Computed values

formula; space group; system; theory; remark; result
H-terminated Si0.5Ge0.5(100)-(2×1) (one H per dimer atom); -; reaction Si-H* + BCl3 → Si-Cl* + BHCl2, A = 1.22 nm², P = 10 Pa; transition-state theory on HSE06-D3(BJ)//r2SCAN+rVV10; "r2SCAN+rVV10 missed its lab check on sticking probabilities; one random arrangement of the alloy; with estimated vibrations"; log10 of the surface reaction rate constant relative to the adsorbed state, k in s⁻¹, T = 250 °C 6.3
bare Ru(0001); -; Cl atom (bonded to 3 Ru of the surface) of reacted SiMeCl3 (split into CH3Cl2Si (on Ru) and Cl (on Ru)), coverage 0.99 per nm²; PBEsol ΔSCF on r2SCAN+rVV10 geometries; "not checked against measurements; other products may be lower"; core-level Cl 2p3/2 binding-energy shift (relative to Cl bonded to Si in gaseous SiMeCl3, after adding the adsorbate-free surface's work function) -2.10 eV
tetragonal (P42/nmc) Hf0.5Zr0.5O2 with Gd on 12.5% of the cation sites and compensating vacancies on 3.12% of the O sites; -; clamped to the polar phase's (001) plane at -2% biaxial strain, in its own lowest orientation, one quasi-random Hf14Zr14Gd4O62 cell; r2SCAN+rVV10; "the tetragonal cell is distorted, and is tetragonal only on average; nearer to cubic than to tetragonal"; "effective coordination of O atoms 3.5; average first-shell bond length of O 2.155 angstrom"
O-Ru(EtCp)* on amorphous HfO2 (6.7 OH nm⁻²) formed from Ru(EtCp)2 and O-H* by EtCpH elimination; -; H2 adsorbed, A = 1.19 nm², P = 10 Pa; transition-state theory on optB88-vdW//r2SCAN+rVV10; "not checked against measurements; one patch of a glass that a learned potential made; the adsorbed molecule has a nearly broken bond; the reference surface relaxed to a lower form"; log10 θeq of the intact molecule at 250 °C, neglecting reactions -9.7
gas-phase ligand exchange between Pt(CH2CHCH2)2 and AlCl3 to form Pt(CH2CHCH2)Cl and Al(CH2CHCH2)Cl2; -; -; ωB97M-V//ωB97X-D3(BJ); not checked against measurements; singlet TS enthalpy at 298 K with respect to the isolated reactants (step 1 of 2) -38.7 kJ/mol
orthorhombic Si2N2O; Cmc2_1; hydrogen interstitial defect next to oxygen-site fluorine, charge -1, spin 1/2, about Cs symmetry, nucleus: O with 2 Si at 1.62 Å, 3.32 Å from the atom with the most spin; r2SCAN on HSE06 geometries; this charge is never the stable one; "CQ(¹⁷O) -5.00 MHz; spin-up minus spin-down electron count in the atom's Voronoi cell 0.027 electrons"
CH3CH2CH2CH3 adsorbed on Ni/Si-terminated NiSi(111); -; -; rev-vdW-DF2; -; "zero-point energy change on adsorption (ΔZPE) 0 eV; net charge of the adsorbed species by Bader analysis -0.05 e; adsorbate-induced work function change, one adsorbate per 1.16 nm² -0.17 eV; highest adsorbate normal-mode frequency (harmonic approximation) 2999 1/cm"
Ni; -; N_{i} diffusion, path: the lowest for long-range travel; PBEsol; -; E_mig 1.47 eV